{"compound": "Mg2TaN3", "space_group": "C2/m", "method": "PET-OMAD-S (machine-learned potential)", "energy of formation [eV/atom]": -1.25}